DFT results

r2SCAN on r2SCAN+rVV10 geometries gives a surface Ni atom (bonded to 6 Al and 4 Ni, and to C of the adsorbate; 0.1 Å below the adsorbate-free surface's top heavy atom; one of 2 alike) beside intact adsorbed CH3 on bare, unpassivated (110) NiAl (surface concentration Γ = 1.08 nm⁻²) a Q$_{Bader}$ of Ni (ground state) of -1.29 e and a Ni Bader charge (core-hole state, incl. hole charge) of -0.53 e.
RPBE ΔSCF on r2SCAN+rVV10 geometries gives a C atom (bonded to 3 H and C; one of 6 alike) of intact adsorbed SiH2(NHtBu)2 on bare CoSi2(111), ending in a Si-Co-Si trilayer (coverage 0.91 per nm²) (remark: its lab check passed, but had no case like this; at best metastable, as a reacted form is lower) a C 1s binding energy (referenced to the Fermi level, calibrated to one measured line) of 284.50 eV.
LC-ωPBE-D3(BJ)/SMD//B3LYP-D4 gives the process H$_2$O$_2$ + SiH(OH)(SiH$_3$)$_2$ → H$_2$O + SiH(OH)(SiH$_3$)(OSiH$_3$) in the aqueous phase (purely implicit solvation in pure water, undissociated molecules at 1 M) (remark: checked against only a few measurements) a Gibbs free energy of reaction at 25 °C of -516.2 kJ mol⁻¹.
r2SCAN + transition-state theory with a kT/h prefactor gives oxygen vacancy (V_O) close to the interface between amorphous Al$_2$O$_3$ and amorphous InGaZnO$_4$ (0.7 Å into the amorphous InGaZnO4 from interface 2, total charge +1, reaction: H in the O vacancy → the vacancy + H on a nearby anion) (remark: one path at one site in one model; may include a change elsewhere in the stack; not checked against measurements) a log10 of the zero-point-energy-corrected forward reaction frequency in Hz (s⁻¹) at 125 °C of -9.8, a log10 of the zero-point-energy-corrected forward reaction frequency in Hz (s⁻¹) at 400 °C of -0.3, a decadic logarithm of the ZPVE-corrected rate constant of the reverse reaction in s⁻¹ at 125 °C of 4.9 and a decadic logarithm of the ZPVE-corrected rate constant of the reverse reaction in s⁻¹ at 400 °C of 8.4.
PBEsol + Boltzmann transport with electron-phonon scattering gives tetragonal PdTa [P4/nmm, #129] (remark: the same calculation in r2SCAN missed its lab check on Hall coefficients for a constant mean free path; so anisotropic that a polycrystal's value can lie far from the mean) a weak-field ordinary Hall coefficient at 295 K with the magnetic field along the a axis of 2.84 ×10⁻¹⁰ m³/C, an ordinary Hall coefficient R$_0$ in the low-field limit (T = 295 K, H ∥ c, negative for electrons) of 0.079 ×10⁻¹⁰ m³/C, an ordinary R$_H$ at 295 K (low-field limit, directional average, negative if electron-like) of 1.92 ×10⁻¹⁰ m³/C and a phonon-limited Hall mobility at 295 K from direction-averaged transport coefficients of 13 cm²/Vs.
r2SCAN+rVV10 gives OH-terminated amorphous SiO$_2$ (restructured, HCl uptake of 4.1 molecules nm⁻²) (1.45 nm² supercell) (remark: a rebuilt layer, which a real surface needn't reach; from a provisional projection; one patch of a glass that a learned potential made) a pre-modification mean ICOHP of the back bonds to Si that survive, at surface O that becomes bonded to 1 added H of -8.80 eV and an average O-Si back-bond ICOHP after surface modification (unbroken bonds, surface O with 1 added H) of -9.01 eV.
rev-vdW-DF2 predicts that an ordered monolayer of the alcohol C12H26O (R-OH → RO* + H*, R = dodecyl, H* on a surface anion) on pristine (001) facet of monoclinic-phase HfO$_2$ (remark: this kind of calculation missed its lab check; at one density or more, includes a rearrangement of the surface) has a grafting density σ with the lower energy per molecule (tested at 2.53 and 3.79) of 2.53 molecules/nm².
PBEsol ΔSCF on HSE06 geometries gives a Si atom (bonded to 3 O at 1.60 to 1.66 Å and 1 Ga at 2.62 Å; 1.5 Å from the defect's centre; 1.8 Å into the amorphous SiO2 from the interface at the Ga face (0001) of GaN) at an O vacancy (charge 0; 1.2 Å into the amorphous SiO2 from the interface at the Ga face (0001) of GaN) in a stack of SiO$_2$/GaN (polar faces) (remark: atoms' shifts narrowly missed their lab check; one small model of the interface; the frozen core made Si's shifts 12% too large in test molecules) a Si 2p binding energy shift with respect to the same atom without the defect of -0.32 eV, an initial-state term of ΔE$_B$(Si 2p) relative to the same atom in the defect-free model of 0.48 eV and a final-state relaxation contribution to the Si 2p BE shift vs. the same atom with no defect of -0.80 eV.
ωB97M-V/SMD//B3LYP-D4 with 12 explicit outer waters plus a DLPNO-CCSD(T) correction found without them gives the aqueous equilibrium [In(H2O)6]³⁺ ⇌ [In(OH)(H2O)5]²⁺ + H⁺ (remark: the same calculation in ωB97M-V/SMD missed its lab check; the method's mean absolute error on like measurements is 1.9 log units) a pK_a at 25 °C of 2.5.
ωB97M-V/SMD//B3LYP-D4 gives the aqueous cleavage of the Ta-N bond of TaO(OH)2-NHTaO(OH)2 (a cluster model of the oxidised surface of a nitride of Ta) by HO2⁻ (keeping its O-O bond) (3 additional explicit water molecules, 1 M etchant, pathway in which the metal first binds the incoming group) (remark: this method missed its lab check; the change with temperature is unreliable; a lower path may exist; the metal has fewer neighbors than in many solids, so may react far more easily than its film; the metal may hold too few waters; ωB97M-V's barriers on metals are below measured ones; forms with a further bridge, which can be much lower, were left out) a free energy of activation ΔG$_{act}$ (80 °C, max. rise from reactants or any prior minimum, even off-path) of 55.1 kJ mol⁻¹ and a decadic logarithm of the Eyring–Polanyi rate per bond in s⁻¹ at 80 °C with etchant at 1 mol dm⁻³ of 4.7.
transition-state theory on rev-vdW-DF2//r2SCAN+rVV10 gives MoCl5 adsorbed on a full inhibitor layer of ethanol (bound by EtOH → C2H5O* + ½ H2; 4.7 per nm²) on clean Cu(111) surface (1.48 nm² periodic slab, gas held at 10 Pa) (remark: not checked against measurements; the inhibitors move aside, over an unknown barrier; with estimated vibrations) a common logarithm of the fraction of sites occupied by the intact molecule at equilibrium at 400 °C, disregarding reactions of 0.0.
B2GP-PLYP-D3(BJ)//ωB97X-D3(BJ) gives gaseous ZnEt2(thf) (name: diethyl(tetrahydrofuran)zinc) (remark: not checked against measurements) a first vertical ionization energy of 7.94 eV and an adiabatic IP of 7.06 eV.
r2SCAN-D4//ωB97X-D3(BJ) predicts that the gas-phase dissociative electron attachment e⁻ + SnMe3(NSi2H6) → SnMe3 + NSi2H6⁻ (remark: not checked against measurements) has a thermodynamic threshold energy at 0 K of 0.62 eV.
ωB97M-V//ωB97X-D3(BJ) predicts that the gas-phase dissociation Ni(EtCp)⁻ → Ni + EtCp⁻ (remark: not checked against measurements; a ground state's spin is unsure) has a reaction energy for dissociation at 0 K of 1.73 eV.
HSE06 on r2SCAN geometries predicts that an O atom (bonded to 3 Ga; 3.72 Å from the defect) at interstitial H (charge +1; as a hydroxyl; nearest metals Ga at 2.5 Å, Ga at 2.7 Å, Ga at 2.8 Å, Ga at 2.8 Å and Ga at 2.8 Å) in amorphous-phase Ga$_2$O$_3$ (remark: such values missed their lab check; a learned potential made the glass) has a ¹⁷O NMR quadrupolar coupling parameter C_Q of 3.57 MHz.
DFT (LDA) gives wurtzite GaN with Ca on 4.17% of the cation sites and Zr on 4.17% of the cation sites (stress-free, one quasi-random Ga44Ca2Zr2N48 cell) (remark: not checked against measurements) a low-frequency dielectric constant for E ⊥ c, clamped cell of 10.21 and an ε$_{33}$^S (static) of 11.67.